compound	system	method	remark	d(O_ads–Hf_surf), shortest [Å]	vertical position of the precursor's Ru atom relative to the topmost non-hydrogen atom of the unperturbed layer, positive above [Å]	net Bader charge on the adsorbed molecule [e]
bare amorphous HfO2	tricarbonyl(trimethylenemethane)ruthenium adsorbed on a full inhibitor layer of (dimethylamino)trimethylsilane (bound by SiMe3(NMe2) → SiC3H9* + C2H6N*; 0.8 per nm²), 1.19 nm² cell	r²SCAN+rVV10	one patch of a glass that a learned potential made	2.37	-0.4	-0.02